DFT results

We ran rigid-ion Morse (force field) on monoclinic Mg4SrO5 [C2/m, monoclinic] (+4.5% biaxial strain in (001), no Poisson relaxation) and found that its energy relative to the unstrained cell is 36.21 meV/atom and its mean in-plane stress, positive in tension is 10.05 GPa. We ran MACE-MPA-0 (machine-learned potential) on tetragonal AgZrSc4 [P4/mmm, tetragonal] (+1.6% (001) biaxial strain) and found that its volume is 23 Å³/atom.